Simulation summary

WC run on GdBi (Fm-3m), (001) surface, 12.6 Å film finished: magnetic moment per atom = 3.49 Bohr magnetons per atom
PBEsol run on Mg2Co3Ga (P63/mmc), (10-10) surface, 12.6 Å film finished: magnetic moment per atom = 0.59 Bohr magnetons per atom
PBEsol run on MoIr2Co (I4/mmm), (100) facet, slab thickness = 7.6 Å finished: magnetic moment per atom = 0.20 Bohr magnetons per atom
r2SCAN run on MgNiN (P4/mmm), (110) facet, slab thickness = 13.2 Å finished: magnetic moment per atom = 0.28 Bohr magnetons per atom
PBEsol run on LaCo2GeN (Cmcm) finished: magnetic moment per atom = 0.13 Bohr magnetons per atom
PBEsol run on CrRh3 (P-6m2), (11-20) facet, slab thickness = 6.6 Å finished: magnetic moment per atom = 0.09 Bohr magnetons per atom
PBEsol run on EuHBr (P4/nmm), (100) facet, slab thickness = 10.1 Å finished: magnetic moment per atom = 2.33 Bohr magnetons per atom
optB86b-vdW run on KY2MnO5 (Immm) finished: magnetic moment per atom = 0.44 Bohr magnetons per atom